Computed values

At the transition-state theory on rev-vdW-DF2//r²SCAN+rVV10 (no better than guessing on published processes) level, the initial uptake of MoOCl4 after the inhibitor butanethiol (100 Pa; a layer with a one-molecule gap in each cell wherever it stays) on bare (100) face of TiN vs. amorphous SiO₂ with 4.1 OH per nm² (precursor at 10 Pa) (remark: this method missed its lab check on sticking probabilities; first steps on ideal surfaces, not a film's selectivity; one patch of a glass that a learned potential made; the limits are for a further step that takes 1 s or no time; the slab has a lower form; this approach missed its lab check on selectivity; uptake on TiN(100) is rough) shows a lower limit of the base-10 logarithm of the rate of uptake on TiN(100) relative to that on SiO₂ at 250 °C of -3.7, a lower limit of the base-10 logarithm of the rate of uptake on TiN(100) relative to that on SiO₂ at 400 °C of -5.9, a lower limit of the base-10 logarithm of the rate of uptake on TiN(100) relative to that on SiO₂ at 550 °C of -7.3, an upper bound on log10(r_TiN(100)/r_SiO₂) at 250 °C of 2.1, an upper bound on log10(r_TiN(100)/r_SiO₂) at 400 °C of 1.7 and an upper bound on log10(r_TiN(100)/r_SiO₂) at 550 °C of 1.3.